DFT results

## amorphous In-Zn oxide (In:Zn = 1:1), O atom (bonded to 3 In and 1 Zn; 3.12 Å from the defect) at an O vacancy (charge 0; the missing O was bonded to 2 In and 2 Zn; nearest metals In at 1.7 Å, In at 2.0 Å, Zn at 2.1 Å, Zn at 2.5 Å and In at 3.6 Å)
r2SCAN meta-GGA results
remark: such values missed their lab check; a learned potential made the glass; the sign means little, as η is near 1
quadrupole coupling C_Q of ¹⁷O: 1.50 MHz
field-gradient asymmetry η: 0.94

## bare Al(111) surface, ordered monolayer of the thiol C18H38S (R-SH → RS* + ½ H2, R = octadecyl), grafting density 3.63 molecules/nm², 1 per simulation cell
rev-vdW-DF2 results
remark: not checked against measurements; a thicker slab binds a little more weakly
reaction energy per molecule (from the uncoated surface and the gas, negative if favourable): -2.72 eV
reaction energy per area (from the uncoated surface and the gas, negative if favourable): -9.9 eV/nm²

## monoclinic zirconia (P2₁/c, no. 14), Ta_{Zr}-Ga_{Zr}, charge +1, spin 1/2, about C1 symmetry, nucleus: O with 1 Ga at 1.91 Å and 2 Zr at 2.04 to 2.15 Å, 2.74 Å from the atom with the most spin
r²SCAN on HSE06 geometries results
remark: a lower, rearranged state exists
quadrupole coupling eQVzz/h of ¹⁷O: -2.17 MHz
net spin on the atom (in its Voronoi cell): 0.037 electrons

## clean α-Al₂O₃(11̄02), surface Al atom (bonded to 5 O, and to S of the adsorbate; level with the adsorbate-free surface's top heavy atom) beside reacted EtSH (split into C2H5S (on Al) and H (on O)), adsorbed at an areal density of 0.82/nm²
r²SCAN+rVV10 results
remark: other products may be lower
shortest bond length Al-O: 1.78 Å
longest bond length Al-O: 2.20 Å
bond length Al-S (to the adsorbate): 2.31 Å